Computed values

compound	system	functional	remark	⁶⁷Zn quadrupolar coupling constant C_Q [MHz]
reduced-density amorphous InGaZnO<sub>4</sub> (ρ = 5.24 g cm⁻³)	Zn atom (bonded to 4 O; 3.31 Å from the defect) at interstitial H (charge -1; as a hydroxyl; nearest metals Zn at 2.3 Å, Zn at 2.6 Å, In at 2.9 Å, In at 3.0 Å and In at 3.3 Å)	LAK on r2SCAN geometries	such values missed their lab check; a learned potential made the glass; metals trap two of the electrons, and in HSE06 such forms are almost never as stable as charge +1	-10.2